First-principles data

According to optB88-vdW//rev-vdW-DF2, AlH3(N(CH3)3) adsorbed on Ru(0001) precovered with 2.5 acac per nm² (1.59 nm² cell, acac: acetylacetonate) (remark: the same calculation in rev-vdW-DF2 missed its lab check on clean surfaces; it may split as it lands; the clean surface's cell may differ in width) has a change in adsorption energy from the clean surface (positive if weaker) of 0.68 eV.

At the r2SCAN+rVV10//rev-vdW-DF2 level, Rh(acac)3 adsorbed on Rh(211) precovered with 5.6 NH per nm² (1.78 nm² cell, acac: acetylacetonate) (remark: the same calculation in rev-vdW-DF2 missed its lab check on clean surfaces; the slab's lower magnetic state isn't used; it binds differently on the clean surface) shows a change in adsorption energy from the clean surface (positive if weaker) of 1.83 eV.